| Formula | Symmetry | Method | C11 [GPa] | C12 [GPa] | C13 [GPa] | C22 [GPa] | C23 [GPa] | C33 [GPa] |
|---|---|---|---|---|---|---|---|---|
| MnFe3V2(PO4)6 | P1 | r2SCAN+U | 234 | 123 | 111 | 219 | 123 | 235 |
| MgTi3N | Cmcm | DFT (r2SCAN) | 286 | 47.2 | 72.3 | 110 | 88.2 | 214 |